Simulation summary

Q: What does r2SCAN give for ordered Cs0.5Rb0.5CO (space group Cmcm) (remark: doubtful)?
A: The harmonic average of the effective mass of holes over crystal directions is 3.562 mₑ.

Task: estimate the rSCAN result for a 2D sheet of BiSbSeTe2 (space group R3m) (1 layer).
Answer: harmonic average of the effective mass of holes over crystal directions 0.437 mₑ

Q: What does HSE06 give for NaCuZnSnS4 (space group I-4)?
A: The harmonic average of the effective mass of holes over crystal directions is 0.684 mₑ and the ΔE_mix vs. I-42m Na2ZnSnS4 and I-42m Cu2ZnSnS4 is 25.95 meV/atom.

Q: What does r2SCAN+D4 give for RbK2Bi (space group P-6m2) (remark: doubtful)?
A: The harmonic average of the effective mass of holes over crystal directions is 1.552 mₑ.

Task: estimate the mTASK result for MgGeAsP (space group I2_12_12_1).
Answer: harmonic average of the effective mass of holes over crystal directions 0.322 mₑ

Q: What does r2SCAN give for ordered Hf0.5Zr1.5N2O (space group Amm2) (remark: doubtful)?
A: The harmonic average of the effective mass of holes over crystal directions is 0.612 mₑ.

Q: What does r2SCAN give for GaAl2In3P3Sb3 (space group Pmm2)?
A: The harmonic average of the effective mass of holes over crystal directions is 0.243 mₑ, the shear modulus (VRH average) is 33.66 GPa, the Hill-averaged Young's modulus is 85.20 GPa, the ΔE_mix vs. Pmm2 GaAl5P3Sb3 and Pmm2 GaIn5P3Sb3 is 5.011 meV/atom, the ν (Hill average) is 0.266 and the empirically estimated Vickers hardness is 5.083 GPa.

Q: What does PBEsol+D3 give for HgPF6Br (space group P1) (remark: doubtful)?
A: The harmonic average of the effective mass of holes over crystal directions is 5.707 mₑ.